We ran r2SCAN on the (100) surface of Ba3Fe2PtO9 (C2/m) (ending in 0.5 Fe (out of 2 Fe) over Ba2O6) and found that its work function φ is 4.02 eV.

We ran HSE06 on the (110) surface of Ag5SiO4 (Pnnm, No. 58) (2 O (out of Ag2O2) termination above 2 Ag (out of Ag2O2) and Si, from the bulk band edges) and found that its ionization potential is 6.67 eV.

We ran HSE06 on Ag on Ga's site in chalcopyrite AgGaS2 (I-42d) (remark: further charges may be stable) and found that its (-1/0) thermodynamic transition level above the valence band edge is 0.60 eV, its (-1/0) thermodynamic transition level below the conduction band edge is 1.68 eV, its (-2/-1) thermodynamic transition level above the valence band edge is 1.17 eV and its (-2/-1) thermodynamic transition level below the conduction band edge is 1.10 eV.

When the (110) surface of Sr3Al2As4 (C2/c) (ending in AlAs over Sr, from the bulk band edges) is calculated with r2SCAN+rVV10, the electron affinity (EA) is 2.31 eV.

We ran r2SCAN with HSE06 band edges on aluminum at the magnesium position in BaMgAsF (P4/nmm, No. 129) and found that its (0/+1) thermodynamic transition level above the valence band edge is 2.17 eV and its (0/+1) thermodynamic transition level below the conduction band edge is 0.03 eV.

We ran r2SCAN on dilute boron at the germanium position in A15 Nb3Ge (Pm-3n, No. 223) and found that its solution enthalpy at the solid solubility limit is 2.63 eV and its volume change is -7.1 Å³ per solute atom.

When BaSn2P2 (R-3m, No. 166) is calculated with r2SCAN+rVV10, the E_exf per unit area is 38.1 meV/Å^2, the layer exfoliation energy (ΔE_exf) is 115 meV per atom and the ionization potential of the 2D sheet is 4.84 eV.

We ran r2SCAN on interstitial hydrogen (H_i) diffusion in SiC (F-43m, No. 216) (3C, 1- charge state) (remark: The final single points moved r2SCAN's barrier by -0.21 eV, so it depends on the k-points, or on which electronic state a run finds; At the lowest form or the saddle a carrier is only weakly bound, and spreads over much of the supercell) and found that its three-dimensional migration energy is 1.56 eV.

When the (111) surface of rock-salt PbSe (half a plane of Pb termination above Se, from the bulk band edges) is calculated with HSE06, the ionization potential is 4.06 eV.

When a random substitutional alloy of (V0.375Al0.625)2O3 (C2/c, No. 15) is calculated with r2SCAN+U, the average sphere-integrated spin moment magnitude per V atom is 1.47 μB.

We ran r2SCAN on ZrTaC2 (R-3m, No. 166) and found that its average volume per atom is 12.0 Å³/atom.

We ran HSE06 on the (111) surface of VRuAs (F-43m, No. 216) (As termination above Ru, from the bulk band edges) and found that its electron affinity (EA) is 4.26 eV.

We ran r2SCAN on Ta migration by the interstitial mechanism in GeO2 (P42/mnm) (rutile, charge +3) and found that its migration energy along [0 0 1] is 2.90 eV and its upper bound for the barrier height of long-range 3-D migration is 2.96 eV.

We ran r2SCAN on the (012) surface of La3CuO6 (P2/m, No. 10) (O termination above O and LaO) and found that its outward relaxation of surface O atoms relative to the slab center is -0.33 angstrom.

When the (100) surface of SrTi2O5 (Cmcm, No. 63) (SrTi2O5 termination above SrTi2O5) is calculated with r2SCAN, the computed E_gap at the surface is 2.27 eV.

We ran r2SCAN+rVV10 on SiTe (Cm) and found that its E_exf per unit area is 15.2 meV/Å^2, its layer exfoliation energy (ΔE_exf) is 67 meV per atom and its ionization potential of the 2D sheet is 4.44 eV.

When a random substitutional alloy of (Fe0.75In0.25)2O3 (R-3c, No. 167) is calculated with r2SCAN+U, the E_f is -1.72 eV per atom.

We ran r2SCAN on the (111) surface of TaRuPd2 (P4/mmm, No. 123) (TaRuPd2 termination above TaRuPd2) and found that its average surface stress (f_xx + f_yy)/2 (positive in tension) is 2.0 N/m.

We ran r2SCAN+rVV10 with HSE06 band edges on a vacancy on the yttrium sublattice in Y3Au3Bi4 (I-43d, No. 220) (growth conditions giving the lowest defect formation energy) (remark: further charges may be stable) and found that its ΔE_f(q = 0) with the Fermi energy at the VBM is 2.02 eV, its ΔE_f(q = -1) with the Fermi energy at the VBM is 2.13 eV, its ΔE_f(q = -2) with the Fermi energy at the VBM is 2.49 eV and its ΔE_f(q = -3) with the Fermi energy at the VBM is 2.74 eV.

When the (101) surface of Ba10Bi4O3 (I4/mmm, No. 139) (half a plane of BaO termination above Ba, BaO and Ba) is calculated with r2SCAN+rVV10, the work function φ is 2.48 eV.

We ran r2SCAN with HSE06 band edges on Si vacancy in Cu2MgSiS4 (Pmn21) and found that its no. of unpaired electrons for defect charge -4 is 0.00.

When the (110) surface of YHfAu4 (P4/mmm, No. 123) (YHfAu4 termination above YHfAu4) is calculated with r2SCAN, the surface formation energy is 1.12 J m-2.

We ran HSE06 on the (0001) surface of Al5C3N (P63/mmc, No. 194) (Al termination above C, from the bulk band edges) and found that its ionization potential is 4.67 eV.

When the (10-1) surface of FeGa2(PO4)3 (C2) (ending in O over O and GaPO2, from the bulk band edges) is calculated with r2SCAN+U, the electron affinity (EA) is 4.87 eV.

We ran r2SCAN on the (111) surface of L21 Co2ZnGe (half a plane of Zn termination above Co) and found that its surface formation energy is 1.90 J m-2.

We ran HSE06 on the (011) surface of CuAlSeS (I212121, No. 24) (Se termination above Al, from the bulk band edges) and found that its electron affinity (EA) is 3.46 eV.

We ran r2SCAN+rVV10 on the (10-14) surface of TlSmSe2 (R-3m, No. 166) (Se termination above TlSm, from the bulk band edges) (remark: 4f levels left out) and found that its ionization potential is 4.23 eV.

We ran r2SCAN on the (201) surface of Mn2AlB2 (P4/mbm, No. 127) (B termination above Mn) and found that its surface formation energy is 2.17 J m-2.

When the (10-10) surface of NiCoAsO6 (P-31c, No. 163) (CoO2 (out of CoAsO4) termination above AsO2 (out of CoAsO4) and Ni2O4) is calculated with r2SCAN, the work function φ is 6.47 eV.

When vacancy-mediated oxygen self-diffusion in fergusonite LuNbO4 (C2/c, No. 15) (ion charge: -2, path: the easiest that leads in all three directions) is calculated with r2SCAN on a learned potential's paths, the energy barrier for 3D migration is 0.79 eV.

We ran HSE06 on the (110) surface of Zn2GeSiAs4 (I-4, No. 82) (ZnGeAs2 termination above ZnSiAs2, from the bulk band edges) and found that its ionization potential is 5.30 eV.

We ran r2SCAN on the (010) surface of Sr2Co2O5 (Cc, No. 9) (2 O termination above O, from the bulk band edges) and found that its electron affinity (EA) is 4.36 eV.